We ran RPBE//rev-vdW-DF2 on the loss of one H atom from adsorbed SiH4 to the Mo(321) surface, leaving SiH3* and H*, at a chlorine precoverage of 7.2 atoms per nm² (supercell area of 1.11 nm²) and found that its activation energy of the reverse reaction from the separately adsorbed products is 1.53 eV and its ETS − E(gas-phase reactant) is 0.23 eV.
We ran HSE06 on r2SCAN geometries on a Ga atom (bonded to 4 O at 1.83 to 1.86 Å) in amorphous oxide of Ga and Zn in the atomic ratio 5:1 (pristine structure from quench run 3) (remark: such values missed their lab check; a learned potential made the glass) and found that its nuclear quadrupole coupling constant C_Q of ⁷¹Ga is 4.1 MHz.
We ran r2SCAN on HSE06 geometries on Ti on Zr's site next to a vacancy of O in monoclinic ZrO2 in P21/c (charge 0, spin 1, on the O site with 3 Zr at a mean 2.09 Å, about C1 symmetry, nucleus: O with 4 Zr at 2.13 to 2.31 Å, 6.09 Å from the atom with the most spin) and found that its ¹⁷O CQ is -0.98 MHz and its site spin magnetisation (Voronoi-cell integration) is 0.009 electrons.
When interstitial H next to interstitial H in ZrSiO4 in I41/amd (charge -1, spin 1/2, about C1 symmetry, nucleus: O with 1 Si at 1.61 Å and 2 Zr at 2.18 to 2.19 Å, 2.19 Å from the atom with the most spin) is calculated with r2SCAN on HSE06 geometries (remark: this charge is never the stable one; in a test radical the isotropic part was over 25% off the all-electron value), the isotropic part of the ¹⁷O hyperfine tensor is 1.03 MHz and the uniaxial hyperfine constant b of the oxygen-17 nucleus (A∥ = a + 2b) is -1.13 MHz.
We ran B3LYP-D4/C-PCM on the third intermediate in the aqueous cleavage of the Si-O bond of Si(NH2)2(OH)-OSiH3 (a cluster model of silicon oxynitride) by H3PO4 with H3O⁺ (3 further explicit waters, etchant at 1 mol/L, its parts already together, associative path; at this point: adduct) and found that its Si–O distance to the leaving group is 1.619 Å.
When solution-phase (water) cleavage of the Si–C bond in the SiC or SiCO model cluster Si(OH)2F–CH2SiH3 by two HF (3 additional explicit water molecules, 1 M preassociated etchant, alternative associative pathway, not the lowest path found) is calculated with PBE0-D3(BJ)/SMD//B3LYP-D4 (remark: this method missed its lab check), the Gibbs energy of activation at 25 °C taken as the largest increase from the reactants or any preceding minimum is 152.0 kJ/mol.
When the reaction HCl(g) → Cl(surface) + 1/2 H2(g) on initially bare Ru(10-10), after adsorbing 4.4 Cl per nm² (0.92 nm² cell) is calculated with RPBE//r2SCAN+rVV10 (remark: r2SCAN+rVV10 missed its lab check; its electronic state is in doubt; r2SCAN+rVV10's magnetism here may be an artefact), the average reaction energy from zero to this coverage is -1.32 eV.
We ran HSE06 ΔSCF on r2SCAN+rVV10 geometries on an Al atom (in AlCl2; bonded to 2 Cl, and to 2 O of the surface) of the adsorbed product of the step O-H* + AlCl3 → O-AlCl2* + HCl on OH-terminated bixbyite In2O3(111) with a bridging OH density of 3.4 nm⁻² (surface coverage 0.56 nm⁻²) (remark: its lab check passed, but had no case like this; its calibration, in a metal, may not carry over; the product may have lower forms) and found that its Al 2p3/2 core-level binding energy (CLBE, from the surface's pre-adsorption vacuum level, aligned to one measured peak) is 78.70 eV.